gas-phase reaction PdI → Pd + I by CCSD(T)//PBE0-D3(BJ) (remark: not checked against measurements) => bond dissociation enthalpy at 298 K 191.1 kJ/mol
Pt5P2 (C2/c), crystal structure from r²SCAN, cell edges b, c, a in order of increasing length by HSE06 + Boltzmann transport with a constant mean free path (remark: not checked against measurements) => three-axis average of the transverse orbital MR at a field-mean free path product of 100 T nm 4.7 %, three-axis average of the transverse orbital MR at a field-mean free path product of 1000 T nm 98 %, orbital LMR at B × MFP = 100 T nm (mean of three axes) 1.8 %, orbital LMR at B × MFP = 1000 T nm (mean of three axes) 33 %
reaction CH2C(C)CH* → CH2CC* + CH* on Al-terminated RuAl(100) precovered with 1.9 tmm per nm², 1.07 nm² cell, tmm: trimethylenemethane by rev-vdW-DF2 (remark: the barrier may be far too high, as the path may not begin at the reactant's lowest pose) => C···C distance in the TS, breaking bond 2.23 Å, rigid-slab imaginary frequency at the first-order saddle point, given as a positive number 280 cm-1, net atomic Bader charges summed over the adsorbate in the transition state -3.69 e, ΔZPE‡ (forward) -0.11 eV
Mo3Al (Pm-3n), interstitial Mo (Mo_i), in an interstitial hole (non-split), lowest formation energy among the sites found by RPBE + dilute-defect thermodynamics (remark: not checked against measurements) => E_f^eff (300 °C, stoichiometric) 7.11 eV, apparent defect formation energy at 300 °C, 0.2 at.% excess Al 7.42 eV, apparent defect formation energy at 300 °C, 0.2 at.% excess Mo 6.80 eV
first transition state in the aqueous cleavage of the Si-Si bond of Si(SiH3)2(OH)-SiH3 (a cluster model of silicon) by HF2⁻, 6 further explicit waters, etchant at 1 mol/L, associative path; at this point: Si-F forms by B3LYP-D4/C-PCM => Si–Si distance to the leaving group 2.395 Å, magnitude of the unstable-mode frequency 101 cm-1, interatomic distance r(Si-F) for the developing bond 2.207 Å, entering group–reaction centre–leaving group angle 179 °
amorphous SiO2 surface with an OH density of 4.1 nm⁻², reaction O-H* + Hf(NEtMe)4 → O-Hf(NEtMe)3* + HNEtMe (Hf(NEtMe)4 = tetrakis(ethylmethylamido)hafnium) at a full inhibitor layer of (dimethylamino)trimethylsilane (bound by SiMe3(NMe2) + H* → SiC3H9* + C2H7N; 2.8 per nm²), 1.45 nm² surface unit cell by ωB97M-V//r²SCAN+rVV10 (remark: not checked against measurements; one patch of a glass that a learned potential made; the slab has a lower form) => ΔEr for forming the adsorbed products from the non-interacting reactants 0.28 eV
wurtzite AlN with 8.33% Li and 16.7% Ti on the cation sublattice, zero stress, one Al36Ti8Li4N48 special quasirandom structure (SQS), single-domain by HSE06 (remark: not checked against measurements) => stiffness coefficient C11 335 GPa, stiffness coefficient C12 134 GPa, stiffness coefficient C13 116 GPa, stiffness coefficient C33 259 GPa, stiffness coefficient C44 105 GPa
Ti(CH3CH(CH3)O)4 adsorbed on Al-terminated γ-TiAl(110) by detailed balance with unit sticking on optB88-vdW//rev-vdW-DF2 (remark: the same calculation in rev-vdW-DF2 missed its lab check on binding energies) => desorption rate constant at 200 °C, log10(k/s⁻¹) -13.9, desorption rate constant at 300 °C, log10(k/s⁻¹) -7.5, desorption rate constant at 400 °C, log10(k/s⁻¹) -2.9
bare α-Al2O3(0001), O atom (bonded to C and Ti) of intact adsorbed Ti(OiPr)4, coverage 0.73 per nm² by r²SCAN ΔSCF on r²SCAN+rVV10 geometries (remark: its lab check passed, but had no case like this) => O 1s core-electron binding energy (CEBE) from the adsorbate-free substrate's vacuum level on a scale anchored to one measured line 536.21 eV, binding energy offset of the oxygen 1s photoemission peak from the substrate's own peak 0.87 eV, initial-state component of the O 1s binding energy shift with respect to the substrate line 1.57 eV, O 1s XPS shift due to final-state effects, measured from the substrate's own peak -0.70 eV
clean C54-TiSi2(001), acetic acid adsorbed, 1.57 nm² surface unit cell by transition-state theory on r²SCAN+rVV10 (remark: not checked against measurements; includes a rearrangement of the surface; the slab has a lower form) => Arrhenius parameter Ea of molecular desorption at 250 °C 2.18 eV, lg(A/s⁻¹) for desorption of the undissociated molecule, T = 250 °C 19.8, log10(k_des/s⁻¹) for molecular desorption at 150 °C -6.2, log10(k_des/s⁻¹) for molecular desorption at 250 °C -1.2, log10(k_des/s⁻¹) for molecular desorption at 350 °C 2.1, log10(k_des/s⁻¹) for molecular desorption at 450 °C 4.5
wurtzite cadmium sulfide, Ge atom occupying a S lattice site (GeS) by HSE06 (remark: a further charge may be stable) => upper limit of the stable charge-state range 4 e, lowest stable defect charge state -1 e
Σ3 (55-7)/(-1-13)[1-10] asymmetric tilt boundary in a diamond-cubic Ge bicrystal by HSE06 (remark: not checked against measurements; a lower structure may exist; may not be converged; may depend on the cell's size) => work of separation, W_sep 1.86 J m⁻²
MgO(100)-supported Ru_2 cluster (bare support), best structure from the search, no reaction with the substrate by rev-vdW-DF2 (remark: the same calculation in r2SCAN+rVV10 missed its lab check) => energy gain per atom on clustering of isolated adatoms (positive if clustering is favourable) 1.43 eV, ΔE for detaching one adatom to infinite separation on the surface 2.87 eV, formation energy per atom with respect to bulk metal 4.29 eV, energy released per atom on forming the adsorbed cluster from free gas-phase atoms (positive if exothermic) 2.87 eV
reaction C2F5(g) + e⁻ → CF3⁺(g) + CF2⁻(g) + e⁻, parent molecule: pentafluoroethyl radical by PBE0-D3(BJ)//ωB97X-D3(BJ) (remark: not checked against measurements) => thermodynamic threshold energy at 0 K 11.34 eV
reaction Ir(EtCp)(chd)* → Ir(EtCp)* + chd* on Ir(111) precovered with 1.2 (EtCp) per nm², 1.61 nm² cell, chd: 1,3-cyclohexadiene by r²SCAN+rVV10//rev-vdW-DF2 (remark: the same calculation in rev-vdW-DF2 missed its lab check on clean surfaces' barriers) => Ea from the adsorbed reactant 2.82 eV, Ea,app (from the gas-phase reactant) 1.49 eV
clean Ru(0001) surface, reaction Ru(cymene)(chd) → C16H21Ru* + H* (by C-H scission; Ru(cymene)(chd) = (1,3-cyclohexadiene)(p-cymene)ruthenium) at a full inhibitor layer of (dimethylamino)trimethylsilane (bound by SiMe3(NMe2) → SiC5H14N* + ½ H2; 1.9 per nm²), 1.57 nm² surface unit cell by r²SCAN+rVV10 (remark: the inhibitors move aside, over an unknown barrier) => q_Bader of the reacting Ru atom at the transition state 0.10 e, q_Bader of the reacting C atom at the transition state -0.23 e, q_Bader of the reacting H atom at the transition state -0.07 e
oxygen vacancy in amorphous indium–zinc oxide (In:Zn atomic ratio 1:5), model 4 (150 atoms/cell), Fermi level at EC, reservoir ½O2 by DD-PBE0 (remark: a learned potential made the glass; not checked against measurements; the highest saddle's energy is only estimated) => E_f + Em (lowest formation energy, long-range migration barrier), q = +2 3.57 eV
TaP (I41md), free-standing 0.92 nm diameter [110] nanowire, 20 atoms per repeat, as Ta10P10, 300 K, current along the wire by PBEsol + non-self-consistent spin-orbit coupling on rescaled r²SCAN geometries (remark: not checked against measurements) => ballistic conductance 3.14 G₀, Sharvin conductance per unit area 0.368 ×10¹⁵ S/m², conductance per unit cross section relative to bulk in the ballistic limit 9.65, σ/σ_bulk in the constant relaxation time approximation with τ = τ_bulk 6.69
Mo(110) clean surface, reaction ZnEt2 → ZnEt* + Et* (dissociative adsorption), surface cell area 1.12 nm² by r²SCAN+rVV10 (remark: this method missed its lab check on barriers; the saddle may be that of another motion) => Ea from the adsorbed state 0.02 eV, saddle-point energy relative to the separated reactants -2.02 eV, backward reaction barrier 0.78 eV, energetic span of the reaction path (largest rise from any state to a later one) 0.02 eV
gas-phase dissociative ionization e⁻ + B(OMe)2 → B(OMe)⁺ + OCH3 + 2 e⁻ by PBE0-D3(BJ)//ωB97X-D3(BJ) (remark: not checked against measurements) => thermodynamic threshold energy at 0 K 12.54 eV
a free-standing (001) film of 6 cation layers cut from tetragonal (P42/nmc) HfO2, indexed on a 3.6 × 3.6 × 5.2 Å cell, with 1 × (O replaced by 2 Cl) on each face per 25 Å² cell by r²SCAN+rVV10 (remark: not checked against measurements; the film left that phase as it relaxed, and what it became depends on the search) => area-normalized excess energy ΔE/2A (average of both faces, relative to the crystal and free HCl and H2O at 0 K) 0.885 J m⁻², relative energy ΔE with the bulk m-phase (P21/c) and isolated HCl and H2O at 0 K as reference states 361.8 meV per cation, reaction energy relative to the bare film per O replaced by 2 Cl, consuming HCl and releasing H2O (negative if favorable) -1.411 eV, magnitude of the vacuum potential step across the slab 1.11 eV
InGaZnO4 quenched into the amorphous state at 3 K ps⁻¹, In atom (bonded to 6 O at 2.14 to 2.34 Å), no defects, quench #2 by LAK on r²SCAN geometries (remark: such values missed their lab check, which had only other elements; a learned potential made the glass) => quadrupole coupling constant C_Q of ¹¹⁵In 195 MHz
gaseous GeH(NMe2), name: (dimethylamido)hydridogermanium by ωB97M-V//ωB97X-D3(BJ) => germanium 4p content of the orbital containing the added electron in the relaxed negative ion 87 %, nitrogen 2p content of the orbital containing the added electron in the relaxed negative ion 8 %, proportion of the added electron's orbital lying outside the occupied shells of the free atoms at the optimized anion geometry 4 %, r_rms (added-electron orbital, anion at its optimized geometry) 2.3 Å
lacunar spinel GaTa4Se8, relaxed using the r2SCAN functional by HSE06 => mean Fermi velocity vF 1.89 ×10⁵ m/s
CHCHCHCHCH adsorbed on Rh(111) with an I precoverage of 3.0 nm⁻², 1.01 nm² surface supercell by optB88-vdW//rev-vdW-DF2 (remark: the same calculation in rev-vdW-DF2 missed its lab check on clean surfaces) => E_f (vs. CH4(g), H2(g)) 4.38 eV, change in E_ads with respect to the pristine surface (positive = less strongly bound) 0.25 eV
the gas-phase ion-pair formation e⁻ + (CF3)2CHOH → CF3CHCF3⁺ (rearranged) + OH⁻ + e⁻, parent molecule: hexafluoroisopropanol by ωB97M-V//ωB97X-D3(BJ) (remark: not checked against measurements) => thermodynamic threshold energy at 0 K 11.63 eV
octafluorocyclobutane adsorbed on 4H-SiC(0001), with one H on each top Si atom, coverage 1.02 per nm², intact by r²SCAN+rVV10 => sum of the net atomic Bader charges over the adsorbate -0.03 e, adsorption-induced change in vacuum level, ΔE_vac -0.04 eV
F-for-O substitution in amorphous In-Ga oxide with 1 In to every 5 Ga, O site, pre-defect bonds to Ga of 1.87/1.91/1.92 Å, EF = EC, vs. ½F2 and ½O2 by r2SCAN (remark: a learned potential made the glass; not checked against measurements; one site in one model; includes a lasting rearrangement of the glass) => formation energy in charge state +1 -0.74 eV
gas-phase abstraction Ru(dmpd)2 + OH → Ru(CH3C(CH2)CHC(CH2)CH2)(dmpd) + H2O, dmpd: 2,4-dimethylpentadienyl by PBE0-D3(BJ)//ωB97X-D3(BJ) (remark: the same calculation in ωB97M-V missed its lab check on transition metals' reaction enthalpies) => ΔrH(298 K) -86.2 kJ/mol
adlayer of TiCp on Al-terminated Al3Ti(110), 1.87 nm² surface supercell by r²SCAN+rVV10//rev-vdW-DF2 (remark: not checked against measurements) => average formation energy per adsorbate at a coverage of 0.5 nm⁻², relative to bulk Ti and gas-phase CH4 and H2 4.29 eV
gas-phase dissociative electron attachment e⁻ + Nb(NtBu) → Nb⁻ + NtBu by B2GP-PLYP-D3(BJ)//ωB97X-D3(BJ) (remark: not checked against measurements; an atom's spin-orbit lowering may be too small) => thermodynamic threshold energy at 0 K 4.91 eV
bare Cu(111) as against amorphous SiO2 with 4.1 × 10¹⁴ OH/cm², initial uptake of HfCl4 after the inhibitor trichloro(propyl)silane (100 Pa; a layer with a one-molecule gap in each cell wherever it stays), p_precursor = 10 Pa by transition-state theory on r²SCAN+rVV10 (no better than guessing on published processes) (remark: this method missed its lab check on sticking probabilities; first steps on ideal surfaces, not a film's selectivity; one patch of a glass that a learned potential made; the limits are for a further step that takes 1 s or no time; the slab has a lower form; this approach missed its lab check on selectivity; uptake on Cu(111) is rough) => lower limit of log10 of the uptake-rate ratio Cu(111)/SiO2 at 250 °C -3.1, upper bound on log10 of the uptake-rate ratio, Cu(111) to SiO2, at 250 °C 0.0